Task: estimate the r2SCAN result for a (10-10) film of ZnO (about 14 Å thick, with Ni for the outermost Zn).
Answer: E_vac − E_CBM 4.57 eV

As measured, InSe (R3m) has a smallest direct gap of 1.35 eV (rhombohedral).
Task: estimate the PBE+D3 result for 3R-InSe.
Answer: calculated minimum direct band gap 0.213 eV

Task: estimate the PBEsol result for a neutral O vacancy (site 5 of 6) in MgZnO2 (P3m1) (36-atom cell, from the pure elements).
Answer: formation energy E_f 5.43 eV

Task: estimate the PBE result for C substituting for N (C_N) (next to 2 Mo and 4 Ti) in TiMoN (I-4m2, No. 119) (doped with 10% carbon and biaxially strained by +0.8% in the (001) plane).
Answer: cell parameter a 4.280 Å, unit-cell parameter c 8.007 Å, mean dopant–neighbour distance over the 6 closest atoms 2.112 Å and relative change in volume per atom 0.687 %

Task: estimate the BLYP result for ordered Sn0.5Ge0.25Si0.25O2 (P2/m, No. 10) (remark: doubtful: it includes the strain energy of another functional's geometry).
Answer: heat of formation -1.72 eV per atom

Task: estimate the PBE result for the (100) surface of HgIn2 (I4/mmm) (3.4 Å film).
Answer: near-Fermi-level density of states (DOS, window half-width ≈ 0.2 eV) 0.610 states/eV per atom

Task: estimate the PW91 result for the (110) surface of B2 ScRu (Pm-3m) (13.6 Å film) (remark: doubtful: it includes the strain energy of another functional's geometry).
Answer: surface energy γ 1.81 J/m^2

Task: estimate the PBE result for the SiO2(010) surface (Cc, No. 9) (thickness t = 8.8 Å).
Answer: nearest-neighbor distance averaged over all atoms 1.579 Å, slab thickness d between the centres of the outermost atoms 7.619 Å and shortest nearest-neighbor distance 1.536 Å